First-principles data

With r2SCAN+rVV10, we obtain for RuO4 adsorbed on a full inhibitor layer of HCOOH (bound by HCOOH + OH* → CHO2* + H2O; 1.4 per nm²), less one molecule per cell, on methylated amorphous SiO2 with 2.8 Si-CH3/nm² and 1.4 OH/nm² (model of SiOCH) (supercell area of 1.45 nm²) (remark: one patch of a glass that a learned potential made; the slab may have a lower form) a shortest O–C distance between the molecule and an inhibitor (O in the molecule, C in the inhibitor) of 2.84 Å, a Ru height of the precursor above the pristine layer's top heavy atom of -0.8 Å and a sum of the Bader net atomic charges over the adsorbed molecule of -0.04 e.